First-principles data

We ran WC on the BaSr (10-10) surface [P-3m1, no. 164] (d_slab = 7.4 Å) and found that its E_vac − E_F is 2.4 eV. We ran DFT-PBEsol on a (010) film of CrRh2 (thickness ≈ 14 Å, indexed as {10-10} in the underlying hexagonal cell, Ni substituted for the outermost Rh) and found that its E_vac − E_F is 5.2 eV.